Q: What does r2SCAN+rVV10 give for C8H16N2O6Zn (space group P21/c, monoclinic)?
A: The average QTAIM atomic volume of N is 9.1 Å³, the average QTAIM atomic volume of H is 5.1 Å³, the average QTAIM atomic volume of Zn is 9.3 Å³, the average QTAIM atomic volume of C is 6.7 Å³ and the average QTAIM atomic volume of O is 15.9 Å³.